With harmonic transition-state theory on RPBE//rev-vdW-DF2, we obtain for the reaction Ir(C2H4)2(Cp)* → Ir(cyclo[CCHCHCHCH])(C2H4)2* + H* on Ir(111) (remark: an adsorbate's ring lies on the surface, and has nearly left its metal; the barrier may be too low, as DFT didn't follow the whole path; no saddle, as the path falls straight to the products) a log10(k<sub>rev</sub>/s⁻¹) at 300 °C, per site at unit coverages of -3.4.